Calculated properties

Within DFT (r2SCAN), orthorhombic ordered CoGa$_{0.25}$Al$_{0.75}$ (Pmmm) is found to have a states at the Fermi level of 0.19 per eV per atom.

orthorhombic V$_{2}$Pd$_{6}$Zn (Fmmm) was studied in DFT (r2SCAN), where its states at the Fermi level equals 0.70 per eV per atom.

orthorhombic CaAu$_{7}$Ga$_{2}$Sn$_{2}$ (Cmmm) was studied in DFT (r2SCAN), where its states at the Fermi level equals 0.29 per eV per atom.

Within DFT (r2SCAN), tetragonal PdAgAu$_{2}$ (P4/mmm) is found to have a states at the Fermi level of 0.28 per eV per atom.

Within DFT (r2SCAN), orthorhombic Ba$_{5}$Eu (Cmmm) is found to have a states at the Fermi level of 0.79 per eV per atom.

Within DFT (r2SCAN), tetragonal Lu$_{5}$Rh$_{4}$Ge$_{10}$ (P4/mbm) is found to have a states at the Fermi level of 0.34 per eV per atom.

Within r²SCAN+rVV10, orthorhombic BaSbAs (Amm2) is found to have a states at the Fermi level of 0.28 per eV per atom.

Within DFT (r2SCAN), orthorhombic CaNi$_{6}$In$_{6}$ (Immm) is found to have a states at the Fermi level of 0.59 per eV per atom.